{"compound": "PdRhYGe2", "space_group": "I-4m2, No. 119", "method": "r2SCAN", "volume [Å³/atom]": 17.7}
{"compound": "PtRhZr", "space_group": "P63/mmc, No. 194", "method": "r2SCAN", "mean Bader charge (Zr) [e]": 1.80, "mean Bader charge (Rh) [e]": -0.84, "mean Bader charge (Pt) [e]": -0.96}
{"compound": "Ga3CoDy8", "space_group": "P63mc, No. 186", "method": "r2SCAN", "nearest neighbours (Dy–Co) [Å]": 2.66, "nearest neighbours (Dy–Ga) [Å]": 2.92}
{"compound": "Pd2Se3", "space_group": "Cmcm, No. 63", "method": "r2SCAN+rVV10 shifted to the HSE06 gap", "refractive index at 589 nm (along a)": 3.80, "refractive index at 589 nm (along b)": 3.38, "refractive index at 589 nm (along c)": 5.21}
{"compound": "ScLaS2", "space_group": "R-3m, No. 166", "method": "r2SCAN", "states at the Fermi level [per eV per atom]": 0.46}
{"compound": "PdCaSr2", "space_group": "Cmcm, No. 63", "method": "r2SCAN", "absorption of a small sphere in water (400 to 700 nm) [μm²/μm³]": 50, "absorption of a small sphere in water (700 to 1350 nm) [μm²/μm³]": 6.9}
{"compound": "Ni6GeSi", "space_group": "P4/mmm, No. 123", "method": "r2SCAN", "width of hyperbolic range [eV]": 0.00, "mean interband ε2 from 800 to 2500 nm": 38}
{"compound": "PdNi3Ca2Ge4", "space_group": "P-4m2, No. 115", "method": "r2SCAN", "electrons per atom (filled shells, Ni 3d)": 8.9, "band centre from the Fermi level (filled shells, Ni 3d) [eV]": -2.04, "electrons per atom (filled shells, Pd 4d)": 9.3, "band centre from the Fermi level (filled shells, Pd 4d) [eV]": -3.85, "electrons per atom (filled shells, Ge 4s)": 1.5, "band centre from the Fermi level (filled shells, Ge 4s) [eV]": -8.93}
{"compound": "ZnCdS2", "space_group": "R3m, No. 160", "method": "r2SCAN shifted to the HSE06 gap", "calculated onset above band gap [eV]": 0.05, "onset of direct absorption at 10 per μm [eV]": 3.80, "direct absorption at 589 nm [per μm]": 0.00, "efficiency of an ideal solar cell 0.5 μm thick by direct absorption [%]": 12.3}
{"compound": "Hf4GeSiC2", "space_group": "P-6m2, No. 187", "method": "r2SCAN", "plasma frequency [eV]": 4.85, "rms Fermi velocity [×10⁵ m/s]": 6.32, "resistivity times mean free path [×10⁻¹⁶ Ω m²]": 14.3, "lowest plasma frequency [eV]": 4.24, "highest plasma frequency [eV]": 5.13, "resistivity times mean free path along best axis [×10⁻¹⁶ Ω m²]": 13.7}
{"compound": "La4KTe5", "space_group": "Immm, No. 71", "method": "r2SCAN+rVV10", "formation energy [eV/atom]": -1.79}
{"compound": "RuUSb2", "space_group": "P4/nmm, No. 129", "method": "r2SCAN", "elastic constant (C11) [GPa]": 163, "elastic constant (C12) [GPa]": 81.6, "elastic constant (C13) [GPa]": 41.0, "elastic constant (C33) [GPa]": 129, "elastic constant (C44) [GPa]": 56.3, "elastic constant (C66) [GPa]": 82.4}
{"compound": "BiAgSrTe3", "space_group": "P21/m, No. 11", "method": "r2SCAN+rVV10", "volume [Å³/atom]": 32.3}
{"compound": "ZnBa8N2", "space_group": "C2/m, No. 12", "method": "r2SCAN+rVV10", "states at the Fermi level [per eV per atom]": 0.34}
{"compound": "MnBaSe2", "space_group": "P21/c, No. 14", "method": "r2SCAN+rVV10", "gap slope with pressure [meV/GPa]": -83.8, "calculated gap slope with log volume [eV]": 3.30, "calculated least direct gap slope with log volume [eV]": 2.95, "log moment slope with log volume": 0.12, "hydrostatic bulk modulus [GPa]": 39.4}
{"compound": "Sc2BaTe4", "space_group": "Cmcm, No. 63", "method": "r2SCAN+rVV10 shifted to the HSE06 gap", "refractive index at long wavelengths": 3.04, "electronic permittivity": 9.25, "refractive index at 589 nm": 3.82, "birefringence at long wavelengths": 0.102, "birefringence at 589 nm": 0.304, "onset of direct absorption at 1 per μm [eV]": 1.36}